Computed values

monoclinic BaPt4Se6 (C2/m, no. 12) (non-spin-polarized) was studied in r²SCAN, where its enthalpy of formation equals -0.78 eV atom⁻¹.

Within HSE, monoclinic In(OH)2F·H2O (P2_1, no. 4) is found to have a calculated band gap Eg of 5.26 eV.

LaSbN2 (P212121) was studied in diffusion Monte Carlo on cohesion (with LDA's fixed nodes), where its DMC cohesive energy equals 4.86 eV atom⁻¹.

Within r²SCAN, Ca2PdGe2 (C2/m) is found to have a calculated band gap Eg of 0.00 eV.